compound & symmetry & functional & result \\
\hline
Mn₂PtS₆ & C2/m & r2SCAN+rVV10 shifted to the HSE06 gap & real part of the refractive index for E ∥ b at 589 nm 3.83; refractive index at 589 nm in a direction 33° from the a axis 3.54; refractive index at 589 nm at 47° to the c axis 5.03 \\
La₆Sn₂CN & Fm3̄m & r2SCAN meta-GGA & DOS at the Fermi level 0.56 per eV per atom \\